{"formula": "Zr3O", "sg": "P6322", "case": "Br substituting for O, 1 in 6", "xc": "HSE06", "density of electronic states g(E) within roughly 0.4 eV on either side of the Fermi level [states/eV per atom]": 0.478}
{"formula": "Fe3C (triiron carbide)", "sg": "R-3c", "case": "N atom occupying a C lattice site (NC), 1 out of 8", "xc": "mTASK", "density of electronic states g(E) within roughly 0.4 eV on either side of the Fermi level [states/eV per atom]": 0.515, "spin polarisation near the Fermi level [%]": -49.14, "total spin magnetic moment of the cell [μB]": 56.87, "largest on-site spin moment [μB]": 2.489}
{"formula": "Sn4Rh6La", "sg": "P-6m2", "case": "Pb atom occupying a Sn lattice site (PbSn) (9-fold site), 1 out of 12", "xc": "PBEsol", "density of electronic states g(E) within roughly 0.4 eV on either side of the Fermi level [states/eV per atom]": 0.503}
{"formula": "ordered Mn3Ge0.5Si0.5", "sg": "P4/mmm", "case": "neutral Si antisite on the Mn site (SiMn) (next to 8 Mn and 4 Si), 32-site supercell", "xc": "r2SCAN+rVV10", "density of electronic states g(E) within roughly 0.4 eV on either side of the Fermi level [states/eV per atom]": 0.619, "spin polarisation near the Fermi level [%]": -33.94, "total spin magnetic moment of the cell [μB]": 59.85, "largest on-site spin moment [μB]": 3.469}
{"formula": "Al3Ru2", "sg": "I4/mmm", "case": "Na atom occupying a Ru lattice site (NaRu), 1 out of 10", "xc": "PBEsol", "density of electronic states g(E) within roughly 0.4 eV on either side of the Fermi level [states/eV per atom]": 0.332}
{"formula": "TaSr6O8", "sg": "Fm-3m", "case": "Ca atom occupying a Sr lattice site (CaSr), 1 out of 12", "xc": "PBEsol", "density of electronic states g(E) within roughly 0.4 eV on either side of the Fermi level [states/eV per atom]": 0.303}
{"formula": "Zr3HfSb2As2", "sg": "P3m1", "case": "Bi atom occupying an As lattice site (BiAs) (next to 6 Zr), 1 out of 8", "xc": "OFR2", "density of electronic states g(E) within roughly 0.4 eV on either side of the Fermi level [states/eV per atom]": 0.363}
{"formula": "InRu3Ta2", "sg": "P4/mmm", "case": "neutral In vacancy (VIn), 24-site supercell", "xc": "TASK", "density of electronic states g(E) within roughly 0.4 eV on either side of the Fermi level [states/eV per atom]": 0.528}
{"formula": "Sr3PtSn3", "sg": "P-1", "case": "Ca substituting for Sr (15-fold site), 1 in 12", "xc": "rev-vdW-DF2", "density of electronic states g(E) within roughly 0.4 eV on either side of the Fermi level [states/eV per atom]": 0.431}
{"formula": "CaNbSn", "sg": "I4/mmm", "xc": "vdW-DF2", "density of electronic states g(E) within roughly 0.4 eV on either side of the Fermi level [states/eV per atom]": 0.650}
{"formula": "MoAs (molybdenum monoarsenide)", "sg": "P3m1", "case": "P atom occupying an As lattice site (PAs), 1 out of 18", "xc": "PBEsol", "density of electronic states g(E) within roughly 0.4 eV on either side of the Fermi level [states/eV per atom]": 0.467}
{"formula": "Ti5Ge3", "sg": "P-31m", "case": "Sn atom occupying a Ge lattice site (SnGe), 1 out of 18", "xc": "HSE06", "density of electronic states g(E) within roughly 0.4 eV on either side of the Fermi level [states/eV per atom]": 0.435}
{"formula": "Fe2Ti5Ta", "sg": "P-4m2", "xc": "HSE06", "density of electronic states g(E) within roughly 0.4 eV on either side of the Fermi level [states/eV per atom]": 0.873}
{"formula": "Zr3Hf2N4", "sg": "P-3m1", "case": "neutral Zr vacancy (VZr) (3-fold site), 36-site supercell", "xc": "r²SCAN", "density of electronic states g(E) within roughly 0.4 eV on either side of the Fermi level [states/eV per atom]": 0.415}
{"formula": "Pd2Si", "sg": "P31m", "case": "In substituting for Si (site 2 of 2), 1 in 9", "xc": "PBEsol", "density of electronic states g(E) within roughly 0.4 eV on either side of the Fermi level [states/eV per atom]": 0.258}
{"formula": "tetragonal dichromium boride", "case": "Br atom occupying a B lattice site (BrB), 1 out of 8", "xc": "PBEsol", "density of electronic states g(E) within roughly 0.4 eV on either side of the Fermi level [states/eV per atom]": 0.878}
{"formula": "Al2CuRh3", "sg": "P4/mmm", "xc": "r²SCAN", "density of electronic states g(E) within roughly 0.4 eV on either side of the Fermi level [states/eV per atom]": 0.541}
{"formula": "Cu7P", "sg": "Fm-3m", "case": "neutral P vacancy (VP), 32-site supercell", "xc": "r²SCAN", "density of electronic states g(E) within roughly 0.4 eV on either side of the Fermi level [states/eV per atom]": 0.299}
{"formula": "Bi2Cu2CaO4Se2", "sg": "I4/mmm", "xc": "rVV10", "density of electronic states g(E) within roughly 0.4 eV on either side of the Fermi level [states/eV per atom]": 0.603}
{"formula": "CsCl-type RuSi", "sg": "Pm-3m", "case": "Zn substituting for Ru, 1 in 16", "xc": "HSE06", "density of electronic states g(E) within roughly 0.4 eV on either side of the Fermi level [states/eV per atom]": 0.162}
{"formula": "ZrSe", "sg": "P4/nmm", "xc": "HSEsol", "density of electronic states g(E) within roughly 0.4 eV on either side of the Fermi level [states/eV per atom]": 0.406}
{"formula": "CuAuYMg", "sg": "F-43m", "case": "Pd atom occupying an Au lattice site (PdAu), 1 out of 8", "xc": "HSE06", "density of electronic states g(E) within roughly 0.4 eV on either side of the Fermi level [states/eV per atom]": 0.533}
{"formula": "ZrHf3S5Te3", "sg": "P3m1", "case": "Sb atom occupying a Te lattice site (SbTe) (site 3 of 3), 1 out of 12", "xc": "HSE06+D3(BJ)", "density of electronic states g(E) within roughly 0.4 eV on either side of the Fermi level [states/eV per atom]": 0.146}
{"formula": "MgSc6Cu5", "sg": "Cmmm", "xc": "PBEsol", "density of electronic states g(E) within roughly 0.4 eV on either side of the Fermi level [states/eV per atom]": 0.898}